Computed values

formula, symmetry, case, theory, remark, result
TiVS₂Se₂, "P3̄m1, #164", lattice fixed to that of HfVS₂Se₂, rVV10, -, density of states N(E) averaged over approximately E_F ± 0.2 eV 0.486 states/eV per atom; spin polarization around the Fermi energy 49.78 %; maximum atom-resolved spin moment 1.160 Bohr magnetons; K_u -0.453 MJ/m³; orbital moment m_orb of the most strongly magnetic element -0.015 Bohr magnetons
TiRh, "P4/mmm, #123", "(001) biaxial strain, ε = -2%", r2SCAN, doubtful, strain energy 9.517 meV per atom